Computed values

When the C PKA in cubic SiC (F4̄3m, cubic) (PKA coordinated by 4 Si, 184-atom supercell, 0 K, recoil direction [-0.2 -1 -0.57], 29° from the direction to a bonded neighbor, impact parameter 0.9 Å with the Si atom 1.6 Å ahead) is calculated with r2SCAN molecular dynamics, the maximum displacement of the primary knock-on atom after a recoil of 11.9 eV is 1.03 Å, the maximum displacement of the primary knock-on atom after a recoil of 17.2 eV is 1.76 Å, the maximum displacement of the primary knock-on atom after a recoil of 20.6 eV is 2.70 Å, the maximum displacement of the primary knock-on atom after a recoil of 24.8 eV is 2.95 Å, the maximum displacement of the primary knock-on atom after a recoil of 29.7 eV is 3.03 Å and the maximum displacement of the primary knock-on atom after a recoil of 32.6 eV is 2.77 Å. When the C_O-Si_Zr complex in monoclinic ZrO₂ (P2₁/c, monoclinic) (charge +1, spin 1/2, on the O site with 4 Zr at a mean 2.21 Å, about C1 symmetry, nucleus: Zr with 7 O at 2.02 to 2.31 Å, 3.21 Å from the atom with the most spin) is calculated with PBEsol on HSE06 geometries (remark: this charge is never the stable one; the isotropic part is numerically unsure by about 3 MHz; the isotropic part lacks core polarization), the isotropic hyperfine parameter a for zirconium-91 is -10.9 MHz. When an O atom (bonded to 3 Ga at 1.86 to 2.09 Å) in Ga-Zn-O in the amorphous phase (Ga:Zn at. ratio 5:1) (defect-free quenched configuration #8) is calculated with LAK on r2SCAN geometries (remark: such values missed their lab check; a learned potential made the glass), the ¹⁷O NMR quadrupolar coupling parameter C_Q is 4.47 MHz. When the Al_Hf-Al_Hf complex in monoclinic HfO₂ (charge -1, spin 1/2, about C1 symmetry, nucleus: Hf with 7 O at 2.03 to 2.32 Å, 4.81 Å from the atom with the most spin) is calculated with PBEsol on HSE06 geometries (remark: this charge is never the stable one; the isotropic part lacks core polarization), the A_iso(¹⁷⁷Hf) is 2.14 MHz and the axial part (A∥ − A_iso)/2 of the ¹⁷⁷Hf hyperfine tensor is 0.33 MHz. When an O atom (neighbours Zn at 1.99 Å (which has 4 O), In at 2.14 Å (5 O), In at 2.23 Å (6 O), In at 2.34 Å (6 O)) in amorphous indium gallium zinc oxide with an atomic ratio of In:Ga:Zn = 4:1:1 (defect-free quenched configuration #6) is calculated with r2SCAN ΔSCF (remark: not checked against measurements; a learned potential made the glass), the ΔEB(O 1s) with respect to the pristine-film O average is 0.03 eV. When HCOOH* → CHOH* + O* on Ir(111) precovered with 7.8 CO/nm² (surface cell area 1.03 nm²) is calculated with rev-vdW-DF2 (remark: the barrier may be too high, as the path starts above the reactants' lowest state; the layer rearranges into a higher form than its reference, and a lower one may exist), the O-C bond length in the transition state (breaking bond) is 2.09 Å, the absolute value of the transition-state imaginary frequency, frozen slab is 304 1/cm, the Q_ads^TS (Bader, net) is -0.54 e and the ZPE difference between transition state and initial state is -0.05 eV. We ran ωB97X-D3(BJ) on the gas-phase ligand exchange Ir(acac)(cod) + AlCl3 → Ir(cod)Cl + Al(acac)Cl2 (acac: acetylacetonate, cod: 1,5-cyclooctadiene) and found that its relative entropy ΔS of the singlet TS in step 2 of 2 at 298 K and 1 bar (separated reactants as zero) is -192.8 J/(mol K) and its ZPE(TS) − ΣZPE(separated reactants) for step 2 of 2 on the singlet path is 3.6 kJ mol⁻¹. We ran PBEsol ΔSCF on r2SCAN+rVV10 geometries on a C atom (bonded to 2 O and C) of intact adsorbed acetic acid on bare zinc-blende ZnS(110) (0.82 nm⁻² coverage) (remark: not checked against measurements; less sure, as electrons probably drifted into a level that the hole pulls down) and found that its C 1s XPS chemical shift referenced to the C atom bonded to C and 2 O in the free AcOH molecule is -0.88 eV. We ran PBEsol on HSE06 geometries on a Pd_Si center in β-Si₃N₄ (P6₃/m, hexagonal) (charge -1, spin 3/2, about Cs symmetry, nucleus: Pd with 4 N at 1.95 to 2.03 Å, part of the defect and with the most spin) (remark: the ground state is unsure) and found that its Voronoi spin population of the atom is 1.376 electrons. We ran PBEsol ΔSCF on r2SCAN+rVV10 geometries on an O atom (in C8H24N4O3Ta; bonded to H and O) of the adsorbed product of the step O-Ta(NMe2)4* + O3 → O-Ta(NMe2)3(NMeCH2-OOOH)* (earlier: Ta(NMe2)5 binds at O-H and loses NMe2 as HNMe2) on α-cristobalite SiO2(101) with 4.9 single silanols per nm² (coverage 0.61 per nm²) (remark: its lab check passed, but had no case like this; the product may have lower forms; less sure, as electrons probably drifted into a level that the hole pulls down) and found that its BE(O 1s) relative to E_vac of the surface prior to adsorption (single-line experimental calibration) is 539.32 eV and its oxygen 1s core-electron binding energy shift (ΔCEBE) from the same level in the substrate is 1.37 eV. We ran HSE06-D3//r2SCAN+rVV10 on HBr adsorbed on OH-terminated Si(111), with one OH on each top Si atom (coverage 0.87 per nm², reacted: split into Br (unbound) and H (on O), 1 Br-H bond opened) (remark: not checked against measurements; an idealized termination; other products may be lower) and found that its energy change on reactive adsorption of the gas-phase molecule (negative if exothermic) is -0.65 eV. When the bound vacancy–iodine pair in cubic Pd (Fm3̄m, cubic) is calculated with r2SCAN (remark: not checked against measurements; run without spin, though r2SCAN would give the crystal moments; the small cell strains the interstitial, raising its energy), the log₁₀(N_vac/N_host) for a trapped I fraction of 0.5 at T = 100 °C is -65.2, the log₁₀(N_vac/N_host) for a trapped I fraction of 0.5 at T = 400 °C is -36.1 and the log₁₀(N_vac/N_host) for a trapped I fraction of 0.5 at T = 800 °C is -22.7. We ran PBEsol (partly with r2SCAN force constants) + T-matrix on interstitial As in diamond-cubic Ge (Fd-3m) (charge -1) (remark: not checked against measurements; from a small supercell, whose images affect the defect strongly; the host's gap nearly or wholly closes in this functional) and found that its lowest resonant phonon-scattering frequency, sharp or broad, from the scattering phase shifts is 1.3 THz. When La-doped polar orthorhombic HfO₂ (Pca2₁) with La on 6.25% of cation sites and charge-compensating vacancies on 1.56% of O sites (biaxially strained (+2%) (111) film, single Hf₃₀La₂O₆₃ SQS, coherent polarization reversal through the tetragonal structure) is calculated with LDA (remark: not checked against measurements; the tetragonal structure is distorted), the polarization reversal barrier is 59.0 meV per formula unit, the energy of the switched state relative to the initial state, with the dopant sites unchanged is 35.1 meV per formula unit and the spontaneous polarisation along c, taken as half the switched charge is 45.6 μC/cm2. We ran HSE06 on the Ga_As-Ga_As complex in GaAs (charge 0, spin 1, about Cs symmetry, nucleus: As with 4 Ga at 2.45 to 2.47 Å, 3.98 Å from the atom with the most spin) (remark: the ground state is unsure; the isotropic part lacks core polarization; in a test radical the isotropic part was over 25% off the all-electron value) and found that its ⁷⁵As hyperfine principal component A1 (ordered by increasing magnitude) is 2.81 MHz, its ⁷⁵As principal hyperfine coupling constant of intermediate magnitude is 3.80 MHz and its principal HFCC A(⁷⁵As), greatest in magnitude is 31.4 MHz. We ran HSE06 on P on Si's site with added H near the interface of HfO2/SiO2 on Si(001) (d = 3.1 Å into Si, interface 1: upper Si(001)/SiO₂) (remark: one site in one model; the passivant doesn't stay bonded at the defect; this method missed its lab check) and found that its thermodynamic charge-state transition energy (+2/0) from the top of the silicon valence band is 0.15 eV. We ran PBE0-D3(BJ)//ωB97X-D3(BJ) on gaseous MoCl(NCMe)2⁻ (singlet, anion of: bis(acetonitrile)chloromolybdenum) and found that its singlet–triplet electronic energy gap (ET − ES) is 0.30 eV. We ran r2SCAN+rVV10 on the band of the Al-O stretch of OH bonded to Al (mixed with the motion of the slab's own bonds; the higher in wavenumber of 2 such; one mode per cell) at the reacting site before the step O-H* + HfCl4 → O-HfCl3* + HCl on amorphous Al₂O₃ surface with 7.2 OH groups per nm² (cell area 1.1 nm²) (remark: not checked against measurements; one small patch, and a learned potential made the glass; other bonds also changed, which the equation doesn't show) and found that its absolute IR intensity A per cell (E-field perpendicular to the surface) is 48 km/mol. We ran r2SCAN on an O atom (bonded to 2 Ga and 1 Zn; 2.97 Å from the defect) at interstitial H (charge -1; as a hydroxyl; nearest metals Ga at 2.4 Å, Ga at 2.7 Å, Ga at 2.7 Å, Zn at 2.7 Å and Zn at 2.7 Å) in amorphous indium gallium zinc oxide with an atomic ratio of In:Ga:Zn = 1:3:2 (remark: such values missed their lab check; a learned potential made the glass; metals trap two of the electrons, and in HSE06 such forms are almost never as stable as charge +1; includes a lasting rearrangement of the glass) and found that its ¹⁷O NMR quadrupolar coupling parameter C_Q is 5.40 MHz and its EFG asymmetry parameter η is 0.48. We ran r2SCAN+rVV10 on the removal of one surface atom as GeH4(g) on initially bare Si0.5Ge0.5(100), with buckled dimers (p(2×2)), after adsorbing 9.8 H per nm² (1.23 nm² cell) (remark: not checked against measurements; a rebuilt layer, which a real surface needn't reach; an upper bound; one random arrangement of the alloy) and found that its energy required for removal at the least strongly held site found, any ligands being taken from the surface is 3.59 eV. We ran r2SCAN+rVV10 on the reaction Br* + H* → HBr (ligand's removal by adsorbed hydrogen; following HBr → Br* + H*) on bare Cu(111) (0.88 nm² cell) and found that its zero-point correction to ΔE_rxn, to the separated products is -0.02 eV. When the gas-phase dissociative electron attachment e⁻ + S(NHMe)(NEtMe) → S(NHMe)⁻ + NEtMe is calculated with PBE0-D3(BJ)//ωB97X-D3(BJ) (remark: not checked against measurements), the thermodynamic threshold energy at 0 K is 1.04 eV. When an O atom (bonded to 2 In, 1 Ga and 1 Zn; 2.62 Å from the defect) at interstitial H (charge -1; as H on metal; nearest metals Ga at 1.8 Å, In at 1.9 Å, Zn at 3.0 Å, In at 3.4 Å and In at 3.4 Å) in amorphous indium gallium zinc oxide with an atomic ratio of In:Ga:Zn = 3:1:1 is calculated with r2SCAN (remark: such values missed their lab check; a learned potential made the glass; usually not the lowest form at this charge), the ¹⁷O NMR quadrupolar coupling parameter C_Q is 2.11 MHz and the EFG asymmetry parameter η is 0.59. When Ag segregant at the Σ3 (112)[11̄0] STGB in bcc W (1 solute atom per 0.74 nm²) is calculated with r2SCAN (remark: not checked against measurements), the surface segregation energy from a substitutional site in bulk W, solute left at its as-cleaved site (negative if bound) is -2.28 eV. We ran r2SCAN+rVV10 on zinc blende GaN with Be on 16.7% of the cation sites and Ti on 16.7% of the cation sites (stress-free, one quasi-random Ga32Be8Ti8N48 cell) and found that its effective coordination number of gallium is 4.0, its mean bond distance of Ga to its bonded neighbours is 1.941 Å, its effective coordination number of titanium is 4.0, its mean bond distance of Ti to its bonded neighbours is 1.917 Å, its effective coordination number of beryllium is 3.8 and its mean bond distance of Be to its bonded neighbours is 1.805 Å. We ran rev-vdW-DF2 on the reaction RuO4* → RuO3* + O* on Ru(10-15) precovered with 14.8 H per nm² (1.35 nm² cell) (remark: the layer has a lower arrangement that the search missed; further bonds break past the saddle) and found that its Ru-O bond length in the transition state (breaking bond) is 2.88 Å, its absolute value of the transition-state imaginary frequency, frozen slab is 30 1/cm, its Q_ads^TS (Bader, net) is -2.30 e and its ZPE difference between transition state and initial state is 0.00 eV. When the Zr_La-Oᵢ complex in hexagonal La₂O₃ (charge +1, on the O site with 6 La at 2.73 Å, atom: O with 1 O at 1.47 Å, 1 Zr at 2.27 Å and 3 La at 2.50 to 3.11 Å, part of the defect) is calculated with r2SCAN, the ground-state q_Bader(O) is -0.76 e. When tetragonal (P42/nmc) Hf0.5Zr0.5O2 with Ti on 12.5% of the cation sites (clamped to the polar phase's (001) plane at -2% biaxial strain, in its own lowest orientation, one quasi-random Hf14Zr14Ti4O64 cell) is calculated with HSE06 on r2SCAN+rVV10 geometries (remark: not checked against measurements; the tetragonal cell is distorted, and is tetragonal only on average), the calculated energy gap (counting any defect levels) is 4.98 eV. We ran r2SCAN+rVV10 on an adsorbed magnesium cluster of 2 atoms on clean TaC(100) (lowest total energy among the structures sampled, no cluster-surface reaction) (remark: this method missed its lab check) and found that its island binding energy per atom with respect to well-separated adatoms (> 0 if bound) is 0.36 eV, its energy to remove one atom from the cluster as an isolated adatom is 0.72 eV, its energy per metal atom referenced to the bulk phase of the metal is 0.18 eV and its average energy per atom needed to remove all atoms of the cluster from the surface to vacuum as free atoms is 1.64 eV. We ran r2SCAN on the 11 O atoms (those within 4 Å of the defect) at interstitial H (charge -1; as H on metal; nearest metals Zn at 1.7 Å, In at 1.9 Å, In at 2.3 Å, In at 3.1 Å and In at 3.4 Å) in In-Zn-O in the amorphous phase (In:Zn at. ratio 5:1) (remark: not checked against measurements; a learned potential made the glass; usually not the lowest form at this charge; without the cell's charged background, about 0.2 eV higher per unit of positive charge) and found that its average initial-state O 1s BE shift vs. the same atoms in the defect-free cell is -0.09 eV. When a surface Ti atom (bonded to 5 O, and to N of the adsorbate; 1.0 Å below the adsorbate-free surface's top heavy atom) beside the adsorbed product of the step NH3 → NH2* + H* (NH3 dissociates at a bond to H) on pristine (110) facet of rutile-type TiO₂ (0.87 nm⁻² coverage) is calculated with r2SCAN ΔSCF on r2SCAN+rVV10 geometries (remark: its calibration, in a metal, may not carry over; the product may have lower forms; less sure, as electrons probably drifted into a level that the hole pulls down; less sure for a transition metal in a compound), the BE(Ti 2p3/2) relative to E_vac of the surface prior to adsorption (single-line experimental calibration) is 463.82 eV. We ran RPBE on a single manganese adatom on the (111) surface of TiN with a full monolayer of oxygen where the next nitrogen layer would be (before reaction with the surface) (remark: the same calculation in r2SCAN+rVV10 missed its lab check; an idealized termination) and found that its atomic binding energy to the surface, referenced to the atom in vacuum (positive if bound) is 2.08 eV.